DFT results

compound, theory, remark, ΦBn [eV], ΦBp [eV]
cubic Pt (110) on orthorhombic Ag2GeO3 (001), r²SCAN+rVV10 with HSE06 band edges, this method failed a lab check: a barrier's change between two metals on one substrate, 0.422, 0.817